Q: What does PBEsol on HSE06 geometries give for a nearest-neighbor C_Al–Ge_Al pair in alpha-alumina (charge +1, spin 1/2, about C3 symmetry, nucleus: O with 4 Al at 1.84 to 1.97 Å, 2.57 Å from the atom with the most spin, mean of 3 alike)?
A: The isotropic ¹⁷O HFCC is -6.35 MHz, the uniaxial hyperfine constant b of the oxygen-17 nucleus (A∥ = a + 2b) is -2.78 MHz, the eQV_zz/h at the ¹⁷O nucleus is 2.33 MHz and the Voronoi spin population of the atom is 0.019 electrons.

Task: estimate the DD-PBE0 on HSE06 geometries result for the Sn_Y defect in cubic yttrium oxide (Ia-3) (charge -2, spin 1/2, on the Y site with 6 O at a mean 2.28 Å, about C3 symmetry, nucleus: O with 4 Y at 2.25 to 2.29 Å, 3.83 Å from the atom with the most spin, mean of 3 alike) (remark: this charge is never the stable one).
Answer: isotropic ¹⁷O HFCC -11.2 MHz, uniaxial hyperfine constant b of the oxygen-17 nucleus (A∥ = a + 2b) -2.68 MHz, eQV_zz/h at the ¹⁷O nucleus -0.81 MHz and Voronoi spin population of the atom 0.045 electrons